Computed values

With PBE+D3, we obtain for trippkeite (copper(II) metaarsenite) a highest Γ phonon frequency (with NAC) of 741 cm⁻¹.
With revPBE+D3, we obtain for γ-copper monobromide a highest Γ phonon frequency (with NAC) of 169 cm⁻¹ and a LO phonon frequency at Γ of 169 cm⁻¹. Measurements on it find a zone-centre LO phonon of 169 cm⁻¹ (from spacing of broad-band emission structure, low temperature, luminescence phonon structure).
With GGA-PBEsol, we obtain for cubic barium zirconium oxide (space group Pm-3m) a highest Γ phonon frequency (with NAC) of 691 cm⁻¹.
Calculations on 1T-zirconium disulphide with DFT-LDA yield a highest Γ phonon frequency (with NAC) of 347 cm⁻¹.
Calculations on wurtzite AlN (space group P63mc) with r2SCAN+D4 yield a highest Γ phonon frequency (with NAC) of 932 cm⁻¹. Experimentally, AlN (P63mc) has a zone-centre LO phonon of 916 cm⁻¹ (wurtzite, E1).
With RPBE, we obtain for MgAl2O4 spinel (space group Fd-3m) a highest Γ phonon frequency (with NAC) of 800 cm⁻¹.
Calculations on pyrochlore neodymium zirconium oxide with B3LYP yield a highest Γ phonon frequency (with NAC) of 747 cm⁻¹.
Calculations on calomel (mercury monochloride) with r2SCAN+rVV10, harmonic yield a highest Γ phonon frequency (with NAC) of 276 cm⁻¹.
With GGA-PBEsol, we obtain for wakefieldite (yttrium vanadate) a highest Γ phonon frequency (with NAC) of 952 cm⁻¹.
Calculations on monoclinic Ga2S3 (space group Cc) with r2SCANh yield a highest Γ phonon frequency (with NAC) of 441 cm⁻¹. As measured, Ga2S3 (γ, F-43m) has a zone-centre LO phonon of 10.8 THz (298 K, infrared reflectivity).
Calculations on hexagonal Be (beryllium) (space group P6₃/mmc) with RPBE (remark: the same as without the splitting, since it has no polar mode) yield a highest Γ phonon frequency (with NAC) of 678 cm⁻¹.
With B3LYP, we obtain for scheelite-type barium tungsten oxide a highest Γ phonon frequency (with NAC) of 937 cm⁻¹.